Simulation summary

DFT-LDA predicts that the (010) facet of monoclinic SrW$_{2}$O$_{6}$ (space group #12) (d$_{slab}$ = 4.4 Å) has an EA of 4.25 eV.
HSE06 hybrid DFT gives a (110)-oriented slab of Ta$_{8}$Rh (thickness ≈ 14 Å, Nb substituted for the outermost Ta) a calculated band gap of 0.00 eV.
HSE03 gives rhombohedral TiNb$_{3}$CN$_{3}$ (space group #160) a N(E) within ~0.2 eV of E$_{F}$ of 0.294 states/eV per atom.
r2SCAN meta-GGA predicts that orthorhombic ScSi (space group #62) has a cell parameter a of 7.399 Å, a unit-cell parameter b of 3.665 Å and a lattice parameter c of 5.342 Å.